crystal, symmetry, method, V/N [Å³/atom]
LaCoGe₂Si, Fmm2, DFT-HSE06, 17.7